Relaxed structures from a DFT study of a free-standing 0.63 nm diameter [110] nanowire of Os2Al3 (I4/mmm); 10 atoms per repeat

They can include metastable forms, forms that only their symmetry keeps from distorting, and reference structures, such as a clean host or a free molecule. Many lattices were held, and may come from another functional.

A wire (6 Al and 4 Os atoms), relaxed in PBEsol:
10
Lattice="4.3928 0 0 0 17 0 0 -8.5 14.7224" pbc="T F F"
Al 0.417 3.025 4.838
Al 1.797 5.476 4.838
Os 2.608 3.248 6.035
Os 3.999 5.252 6.035
Al 0.423 2.862 7.361
Al 1.791 5.638 7.361
Os 2.608 3.248 8.688
Os 3.999 5.252 8.688
Al 0.417 3.024 9.884
Al 1.797 5.475 9.885

A wire (6 Al and 4 Os atoms), relaxed in PBEsol:
10
Lattice="4.3928 0 0 0 17 0 0 -8.5 14.7224" pbc="T F F"
Al 4.392 2.857 4.891
Al 2.197 5.643 4.891
Os 2.196 3.41 6.145
Os 0.001 5.091 6.145
Al 0 2.587 7.361
Al 2.197 5.913 7.361
Os 2.196 3.409 8.578
Os 0.001 5.091 8.578
Al 4.392 2.857 9.831
Al 2.197 5.643 9.832

A wire (6 Al and 4 Os atoms, spin-polarized), relaxed in r2SCAN:
10
Lattice="4.3928 0 0 0 17 0 0 -8.5 14.7224" pbc="T F F"
Al 0.419 3.03 4.842
Al 1.795 5.471 4.842
Os 2.609 3.244 6.023
Os 3.998 5.256 6.023
Al 0.429 2.869 7.361
Al 1.785 5.631 7.361
Os 2.609 3.244 8.699
Os 3.998 5.256 8.7
Al 0.419 3.03 9.88
Al 1.795 5.47 9.881
